Simulation summary

three-coordinated Si defect (2 × Si, 1 × O neighbors) near the interface of Si(001) with HfO2, 0.4 Å into the Si from interface 1, the upper (001) face of Si against HfO2, total charge 0, reaction: Si• + HF → Si-F + H / HISS (remark: one path at one site in one model; the released atom ends up bonded, not free; an end point may not be fully relaxed; more than one step, with one saddle converged; not checked against measurements) / apparent reaction barrier measured from the isolated neutral dangling bond and gaseous HF: 0.35 eV
unsaturated bond on a Ge atom bonded to three other Ge atoms, close to the interface of GeO2 on Ge(001), 1.5 Å into the Ge from interface 2, total charge 0, reaction: Ge• + HF → Ge-F + H / r2SCAN+rVV10 (remark: one path at one site in one model; the released atom ends up bonded, not free; more than one step, with one saddle converged; not checked against measurements) / apparent reaction barrier measured from the isolated neutral dangling bond and gaseous HF: 0.90 eV
a Si dangling bond (backed by two Si and one O) near the interface of SiO2 on Si(001), 1.2 Å into the Si from interface 1, total charge 0, reaction: Si• + HF → Si-F + H / r2SCAN (remark: one path at one site in one model; the released atom ends up bonded, not free; more than one step, with one saddle converged; not checked against measurements) / apparent reaction barrier measured from the isolated neutral dangling bond and gaseous HF: 0.52 eV
Si dangling bond with three O back bonds near the interface of SiO2 on 4H-SiC{0001} polar faces, 4.6 Å into the amorphous SiO2 from interface 1, the Si face, (0001), of 4H-SiC against SiO2, total charge 0, reaction: Si• + HF → Si-F + H / HSE06 (remark: one path at one site in one model; the released atom ends up bonded, not free; an end point may not be fully relaxed; more than one step, with one saddle converged; not checked against measurements) / apparent reaction barrier measured from the isolated neutral dangling bond and gaseous HF: 0.84 eV